First-principles data

r2SCAN meta-GGA run on PdIr₄Nb₅(1 0 1) slab [P4/mmm], 8.4 Å film finished: ⟨dNN⟩ = 2.684 angstrom, separation of the film's two opposite outermost atomic planes = 7.654 angstrom, minimum nearest-neighbour distance = 2.604 angstrom
optB88-vdW run on ZrS₂I₂ [C2/m], neutral V_{Zr} center, 30-atom cell, from the pure elements (remark: doubtful: it includes the strain energy of another functional's geometry) finished: formation enthalpy = 6.70 eV
PET-MAD-S 1.6+D3(BJ) (machine-learned potential) run on Ga₂In₅AlTe₄Se₄ [Pm] finished: volume = 30.3 Å³/atom
r2SCAN meta-GGA run on CuNaP₆O₁₆ [C2/m] finished: calculated electronic band gap = 2.44 eV
SevenNet-l3i5 (machine-learned potential) run on Na3BS3 [C2/c], neutral Na vacancy (site 1 of 2), 28-atom cell, from the pure elements finished: formation enthalpy = 2.34 eV
HISS+SOC run on MgCN₂, film with its surfaces parallel to the (112̄0) planes, about 8 Å thick, with Zn for the outermost Mg finished: calculated lowest direct band-gap energy E_dir = 5.159 eV
HSE06 hybrid DFT run on Fe(1 1 1) slab [Fm3̄m], 7.9 Å film finished: density of states N(E) averaged over approximately EF ± 0.2 eV = 0.492 states/eV per atom, DOS spin polarization near EF = -54.91 %
DFT (PBEsol) run on AuPdSrAsSb [P4/nmm] finished: volume = 22.3 Å³/atom
HSE06 hybrid DFT run on Al₃IrFe₂(1 1 0) slab [P4/mmm], 8.2 Å film finished: density of states N(E) averaged over approximately EF ± 0.2 eV = 0.159 states/eV per atom, DOS spin polarization near EF = 29.98 %, largest on-site spin moment = 3.017 μB
HISS+SOC run on GeTe, 2D sheet (remark: doubtful) finished: electron affinity χ = 3.35 eV
SCAN+rVV10 run on Sn₅Pd₂Mg₄ [P2/m], Ga_{Sn} center (site 2 of 3), 1 in 15 (remark: doubtful: it includes the strain energy of another functional's geometry) finished: ΔE_sub = 0.07 eV
r2SCAN meta-GGA run on SnPbO₃ [R3̄], Al_{Sn} center, 1 in 8 finished: ΔE_sub = -1.40 eV
r²SCAN+D3(BJ)-ATM run on Hf₃S₄Te₂ [P3m1], Ta_{Hf} center (site 2 of 3), 1 in 12 finished: density of states N(E) averaged over approximately EF ± 0.4 eV = 0.267 states/eV per atom
optB86b-vdW run on Pd2CuSn [Pmmm] (remark: doubtful: it includes the strain energy of another functional's geometry) finished: formation energy per atom = -0.34 eV/atom
vdW-DF-C09 run on hexagonal Y₂O₃ [P3̄m1], Mo_{Y} center, 1 in 12 finished: calculated gap between the highest occupied and lowest unoccupied levels = 1.419 eV
r²SCAN+D3(BJ) run on KN₂O₂SF₅ [P2₁/m], P_{N} center (2-fold site), 1 in 8 finished: ΔE_sub = 0.11 eV
HSE06 hybrid DFT run on B19 PtNb(1 0 0) slab, 11.5 Å film finished: work function φ = 4.68 eV
PBEsol+DMFT run on Al₃Cu₆Co [P3m1], Li_{Cu} center (site 5 of 6), 4.17% Li finished: largest lasting magnetic moment of any d shell in the paramagnetic regime = 0.485 μB, maximum equal-time d-shell moment = 1.480 μB
r²SCAN+SOC run on GeSi₃C₃Sn [C2], neutral Si_{Sn} center, 32-atom cell, from the pure elements finished: formation enthalpy = -1.00 eV
r2SCAN meta-GGA run on W₃Si₄(1 0 0) slab [I4/mmm], 6.3 Å film finished: calculated electronic band gap = 0.00 eV
HSE06+D3 run on H₆CdI₂C₂N₂O₂ [P1̄], neutral V_{I} center, 30-atom cell finished: calculated widest gap in the density of states around EF = 1.642 eV, calculated gap between the highest occupied and lowest unoccupied levels = 1.054 eV, total spin magnetic moment of the cell = 1 μB, largest on-site spin moment = 0.308 μB
HSEsol run on Mo₃Zn₂O₈ [P6₃mc], vanadium dopant on a Zn site (4-fold site), 1 in 4 (remark: doubtful: a label or description may not fit the structure that was computed) finished: calculated widest gap in the density of states around EF = 0.561 eV, calculated gap between the highest occupied and lowest unoccupied levels = 0.000 eV, total spin magnetic moment of the cell = 1 μB, largest on-site spin moment = 1.775 μB; vs experimental value: undoped Mo3Zn2O8 (P63mc): band gap 1.9 eV
r2SCAN meta-GGA run on SnAu₂Ti [P4/mmm], neutral Sn_{Au} center, 32-atom cell finished: density of states N(E) averaged over approximately EF ± 0.4 eV = 0.600 states/eV per atom
mBEEF run on PtPdTa₆ [Pm3̄] finished: volume = 16.7 Å³/atom